Computed values

Compound, System, Method, Remark, Cl-Ga distance in the product between the atoms that were meant to bond [Å]
GaF₃(011̄2) slab at its fivefold-coordinated site, "ligand transfer F* + HCl → Cl* + HF, which hands Cl to a top Ga atom (originally bonded to 5 F), simulation cell with a 2.01 nm² cross-section parallel to the surface", r2SCAN+rVV10, the ligand ends on another atom, 3.87